compound  case  functional  remark  result
low-density a-InGaZnO<sub>4</sub> (ρ = 5.53 g/cm³)  Zn atom (neighbours O at 1.97, 2.00, 2.02, 2.08 and 2.27 Å; nearest metal Ga at 2.77 Å; 2.77 Å from the defect) at interstitial H (charge 0; as H on metal; nearest metals Zn at 1.8 Å, Zn at 1.8 Å, Zn at 2.8 Å, Ga at 3.1 Å and Ga at 3.1 Å)  LAK on r2SCAN geometries  a learned potential made the glass; the structure isn't a minimum in HSE06; this form is never the stable one in HSE06  atomic s spin population ρ<sub>s</sub> in the PAW sphere -0.002 electrons; p-projected spin density integrated over the atomic PAW sphere -0.002 electrons; n<sub>d</sub>↑ − n<sub>d</sub>↓ in the atom's PAW sphere 0.004 electrons
Ge-Si bond oxidation in an aqueous medium with H<sub>2</sub>O<sub>2</sub> as the oxidizing agent (SiGe represented by a GeH<sub>3</sub>-SiH<sub>3</sub> cluster)  3 further explicit waters, etchant at 1 mol/L, multistep oxidation  DLPNO-CCSD(T)/CBS//B3LYP-D4 plus ωB97M-V/SMD solvation  this method missed its lab check  free energy of the pre-reaction complex with respect to the isolated reactants at 25 °C 27.4 kJ mol⁻¹; Gibbs energy of the uncleaved intermediate referenced to infinitely separated reactants at 25 °C 118.7 kJ mol⁻¹; Gibbs energy of the second transition state relative to the separated reactants (Ge-O forms, Ge-Si breaks, O-O breaks and H transfer, 25 °C) 142.2 kJ/mol; free energy of the product complex with respect to the isolated reactants at 25 °C -407.1 kJ mol⁻¹
AlN(10-10) with every surface Al capped by one NH<sub>2</sub> and every surface N by one H  reaction N-AlMe2* + H → N-AlMe(CH2)* + H2 (hydrogen abstraction by a radical; following N-H* + AlMe3 → N-AlMe2* + CH4; the grafted Al is bonded to one N and one NH2 of the surface), 0.93 nm² cell  transition-state theory on r2SCAN+rVV10  not checked against measurements  log10 of the reaction rate per free site (s⁻¹) from the gas phase at 1 Torr and 100 °C 5.7; log10 of the reaction rate per free site (s⁻¹) from the gas phase at 1 Torr and 200 °C 5.5; log10 of the reaction rate per free site (s⁻¹) from the gas phase at 1 Torr and 300 °C 5.5; log10 of the reaction rate per free site (s⁻¹) from the gas phase at 1 Torr and 400 °C 5.4
amorphous Ga-Zn oxide (Ga:Zn = 1:5)  O atom (of those within 4 Å) whose 1s level changes most at an O vacancy (charge +2)  LAK ΔSCF on r2SCAN geometries  not checked against measurements; a learned potential made the glass; some sites include a lasting rearrangement of the glass  site-to-site variation (1σ) in the O 1s core-level shift across 8 sites 0.65 eV
β-Si<sub>3</sub>N<sub>4</sub>(0001) slab terminated by 6.0 NH<sub>2</sub> and 6.0 NH per square nanometer of surface  Hf atom (in C4H14HfN3; bonded to 3 N, and to 2 N of the surface) of the adsorbed product of the step N-Hf(NMe2)3* + NH3 → N-Hf(NH2)(NMe2)2* + HNMe2 (earlier: Hf(NMe2)4 binds at N-H and loses NMe2 as HNMe2), coverage 0.67 per nm²  PBEsol ΔSCF on r2SCAN+rVV10 geometries  its lab check passed, but had no case like this; its calibration, in a metal, may not carry over; the product may have lower forms; less sure for a transition metal in a compound  BE(Hf 4f7/2) relative to E<sub>vac</sub> of the surface prior to adsorption (single-line experimental calibration) 18.76 eV
the aqueous cleavage of the Sn-N bond of Sn(OH)3-NHSn(OH)3 (a cluster model of the oxidised surface of a nitride of Sn) by H3PO4  3 further explicit waters, etchant at 1 mol/L, a path on which the metal first binds the new group  ωB97M-V/SMD//B3LYP-D4  this method missed its lab check; rough, as its top isn't a saddle; the metal has fewer neighbors than in many solids, so may react far more easily than its film; the metal may hold too few waters; ωB97M-V's barriers on metals are below measured ones; forms with a further bridge, which can be much lower, were left out  contribution of the gas-phase electronic energy to Δ‡G at T = 25 °C 49.9 kJ mol⁻¹; continuum solvation contribution to ΔG‡ at 25 °C 22.3 kJ mol⁻¹; ZPE correction to the activation free energy at 25 °C -9.2 kJ mol⁻¹; thermal enthalpy term ΔH‡_therm of the Gibbs energy of activation at 25 °C 0.4 kJ mol⁻¹; entropic contribution (−TΔS‡) to the Gibbs free energy of activation at 25 °C -2.2 kJ mol⁻¹
solid Ga2(C2H7N2)2(Me)4 (C2H7N2 has SMILES CN(C)[NH-])  molecular crystal, space group P-1, 1 formula unit per primitive cell  r2SCAN+rVV10//rev-vdW-DF2  the same calculation in rev-vdW-DF2 missed its lab check on differences between like compounds; melting and decomposition are ignored  vapour pressure at 25 °C expressed as log₁₀(p/Pa) -0.9; vapour pressure at 75 °C expressed as log₁₀(p/Pa) 1.6; vapour pressure at 125 °C expressed as log₁₀(p/Pa) 3.5; sublimation temperature at 1 Torr vapor pressure 361 K
Si substituting for Ni at the coincidence interface of NiAl(110) with two sheets of graphene  substituting on the most open Ni site, one solute atom per 1.04 nm², matched at 9:20 surface cells, rotated by 30°, graphene strained by 0.8% and -1.2%  r2SCAN+rVV10  not checked against measurements; an idealized interface, with no sites tried inside the graphene; a lower, rearranged form isn't counted  segregation energy E<sub>seg</sub> (zero: solute substituting in bulk NiAl, negative: bound) -1.43 eV